Computed values

Compound; Symmetry; System; Theory; Remark; Result
Ga2GeSe; No. 122; Se self-interstitial; hybrid DFT (HSE06); -; "(2+/0) CTL above the VBM 0.33 eV; (2+/0) CTL below the CBM 0.87 eV"
Sr2AlNbO6; Fm-3m; Li on Sr's site; r2SCAN with HSE06 band edges; -; "(0/-) CTL above the VBM 0.43 eV; (0/-) CTL below the CBM 4.08 eV"
alpha-MgSO4; -; O-site vacancy, on the 8g position, fractional coordinates 0.23, 0.46, 0.25; hybrid DFT (HSE06); further charges may be stable; "(2+/+) CTL above the VBM 0.59 eV; (2+/+) CTL below the CBM 7.20 eV; (+/0) CTL above the VBM 1.80 eV; (+/0) CTL below the CBM 5.99 eV"
Lu2ZrO5; Cmcm; Cl on O's site, site 8f at 0 0.05 0.62; r2SCAN with HSE06 band edges; -; "(+/0) CTL above the VBM 4.55 eV; (+/0) CTL below the CBM 1.25 eV; (0/-) CTL above the VBM 5.15 eV; (0/-) CTL below the CBM 0.65 eV"
Al2SiTe; No. 122; Si on the Te site; r2SCAN+rVV10 with HSE06 band edges; -; "(0/-) CTL above the VBM 0.10 eV; (0/-) CTL below the CBM 1.48 eV; (-/2-) CTL above the VBM 0.45 eV; (-/2-) CTL below the CBM 1.13 eV"
columbite-type ZnV2O6; -; Ni at the Zn position; hybrid DFT (HSE06); -; "(2+/+) CTL above the VBM 0.20 eV; (2+/+) CTL below the CBM 3.31 eV; (+/0) CTL above the VBM 0.47 eV; (+/0) CTL below the CBM 3.03 eV; (0/-) CTL above the VBM 3.24 eV; (0/-) CTL below the CBM 0.26 eV"
Zn5Te4S; No. 44; Al at the Zn position, crystallographic site 4d, (x, y, z) = (0, 0.41, 0.05); hybrid DFT (HSE06); -; "(+/-) CTL above the VBM 1.80 eV; (+/-) CTL below the CBM 0.16 eV"
AsSe2; No. 5; Cl at the Se position, 4c site (0.17, 0.79, 0.85); r2SCAN+rVV10 with HSE06 band edges; -; "(+/0) CTL above the VBM 0.97 eV; (+/0) CTL below the CBM 0.79 eV; (0/-) CTL above the VBM 1.34 eV; (0/-) CTL below the CBM 0.42 eV"
C2H9BKN; No. 14; S at the N position; hybrid DFT (HSE06); -; "(+/0) CTL above the VBM 2.82 eV; (+/0) CTL below the CBM 2.20 eV; (0/-) CTL above the VBM 3.05 eV; (0/-) CTL below the CBM 1.97 eV"
delta-GeS2; I41/acd; Sb on Ge's site; r2SCAN+rVV10 with HSE06 band edges; -; "(+/0) CTL above the VBM 1.71 eV; (+/0) CTL below the CBM 1.65 eV; (0/-) CTL above the VBM 2.00 eV; (0/-) CTL below the CBM 1.36 eV"
Bi4Se3S3; No. 26; Pb at the Bi position, Wyckoff position 2a (0, 0.09, 0); hybrid DFT (HSE06); -; "(+/-) CTL above the VBM 0.40 eV; (+/-) CTL below the CBM 1.28 eV"
BiIn3S4; No. 9; S on the In site, Wyckoff position 4a (0.03, 0.39, 0.78); r2SCAN+rVV10 with HSE06 band edges; further charges may be stable; "(3+/+) CTL above the VBM 0.41 eV; (3+/+) CTL below the CBM 0.80 eV"